DFT results

At the PBE+D3(BJ) level, 1T-PtSe2 (P-3m1) (-1.5% biaxial strain in the (0001) plane) shows an a-axis lattice constant of 3.715 angstrom, a c of 4.923 angstrom, a ρ of 9.963 g cm⁻³, a mean nearest-neighbour distance of 2.515 angstrom, a minimum first-shell coordination distance d<sub>min</sub> of Pt of 2.515 angstrom and a maximum distance from Pt to its first-shell neighbors of 2.515 angstrom. When unstrained PtSe2 (CdI2 type (C6), P-3m1) is measured, a = 3.72, c = 5.06 Å. When unstrained PtSe2 (P-3m1) is measured, the density is 9.53 g/cm³. At the PET-OMat-S (machine-learned potential) level, Co5Pd3Si2Ge2 (Pmm2) shows a lowest zone-center optical phonon frequency (negative if imaginary) of -93.97 cm-1. At the r2SCAN+D3(BJ) level, Sb2Te3 (R-3m) (+2% biaxial strain in the (0001) plane, other dimensions held) shows a strain energy per atom of 7.412 meV atom⁻¹ and an avg. in-plane stress (+ = tension) of 1.777 GPa. At the DFT-HSE06 level, Cd<sub>3</sub>Hg<sub>2</sub>SSe<sub>5</sub>Zn (No. 156) shows a calculated lowest direct band-gap energy E<sub>dir</sub> of 0.644 eV. According to WC, MoNbPt<sub>6</sub> (No. 187) (on the lattice of NbMoCo6) has an average DOS within approximately ±0.2 eV of the Fermi level of 0.685 states/eV per atom. According to DFT (LDA), iron(II) iodide (No. 123) (on the lattice of CuI2) has an average DOS within approximately ±0.2 eV of the Fermi level of 1.561 states/eV per atom, a mean Fermi speed of 2.143 10⁵ m/s, a spin polarization near the Fermi level of -84.57 % and a maximum local spin moment of 2.823 μB. In the lab, unstrained FeI2 (CdI2 type, P-3m1) shows an ordered moment of 3.7 μB (for Fe). At the DFT-PBEsol level, omega-niobium (No. 191) (remark: doubtful: the average over energy may be far from the value at the Fermi level itself, and can even change the other way) shows an average DOS within approximately ±0.2 eV of the Fermi level of 0.942 states/eV per atom. At the DFT-PBE level, HfPb<sub>3</sub>S<sub>9</sub>Zr<sub>2</sub> (No. 65) (remark: doubtful: it includes the strain energy of another functional's geometry) shows an E<sub>f</sub> of -1.0 eV/atom.